Computed values

1. LiSb₂ [Cmcm], +1.5% biaxial strain in the (100) plane: GGA-PBEsol longest center-to-vertex distance in the Li coordination polyhedron 3.280 Å
2. NbFeLiO₄ [Imma], +2.4% uniaxial strain along [100]: LDA longest center-to-vertex distance in the Li coordination polyhedron 1.987 Å, strain averaged over the two transverse directions -0.731 %